Calculations on V_Bi× in tetragonal BiCuBaAs [#129] (periodic cell with 32 atoms) with PBEsol yield a density of states within about 0.4 eV of the Fermi level of 0.575 states/eV per atom. Calculations on a neutral C interstitial in Hf5Ge3N [P63/mcm] (36-atom cell) with PBEsol yield a density of states within about 0.4 eV of the Fermi level of 0.375 states/eV per atom. Calculations on PtSSe [C2/m] with rVV10 yield a density of states within about 0.4 eV of the Fermi level of 0.207 states/eV per atom. Calculations on Cl_Se in tetragonal Sc₅CSe₄ [#87] (1-in-12 replacement) with LDA yield a density of states within about 0.4 eV of the Fermi level of 0.503 states/eV per atom. Calculations on ZrTaIr6 [P4/mmm] with HSE12 yield a density of states within about 0.4 eV of the Fermi level of 0.295 states/eV per atom. With r2SCAN+D3(BJ), we obtain for Cl_Te (site 1 of 5) in trigonal ZrHf₃Se₃Te₅ [#156] (1-in-20 replacement) a density of states within about 0.4 eV of the Fermi level of 0.242 states/eV per atom. With r2SCAN+SOC, we obtain for Ta_Hf (next to 5 Hf, 4 Rh and 4 Zr) in tetragonal Rh₂ZrHf₃ [#99] (1-in-12 replacement) a density of states within about 0.4 eV of the Fermi level of 0.681 states/eV per atom. Calculations on Al substituting for Si (site 1 of 2) in Sn3Ge2Si [Pmm2] (1 in 4) with r2SCAN yield a density of states within about 0.4 eV of the Fermi level of 0.172 states/eV per atom.